Calculated properties

Within transition-state theory on optB88-vdW//r2SCAN+rVV10 (no better than guessing on published processes), the initial uptake of bis(ethylcyclopentadienyl)ruthenium after the inhibitor N,N-dimethylaniline (100 Pa; a full layer wherever it stays) on clean Ru(0001) vs. SiOCH modelled as methylated a-SiO2 with 2.8 Si-CH3/nm² and 1.4 OH/nm² (precursor at 10 Pa) (remark: r2SCAN+rVV10 missed its lab check on sticking probabilities; first steps on ideal surfaces, not a film's selectivity; one patch of a glass that a learned potential made; the limits are for a further step that takes 1 s or no time; the slab may have a lower form; this approach missed its lab check on selectivity; uptake on Ru(0001) is rough; uptake on SiOCH may be too high) is found to have a lower limit of log_10[R_uptake(Ru(0001))/R_uptake(SiOCH)] at 150 °C of 2.2 and an upper limit of log10(R_Ru(0001)/R_SiOCH) for uptake at 150 °C of 5.9.